DFT results

| Formula | Symmetry | Method | Result |
|---|---|---|---|
| BeInN | Cmce | PBEsol | a-axis lattice constant 10.69 Å; b 5.871 Å; unit-cell edge length c 5.028 Å; volumetric mass density 5.801 g/cc; average nearest-neighbor distance ⟨d<sub>NN</sub>⟩ 1.879 Å; min. internuclear distance 1.623 Å |
| manganese monosulfide (MnS) | R-3m | PBEsol | a-axis lattice constant 3.575 Å; unit-cell edge length c 8.654 Å |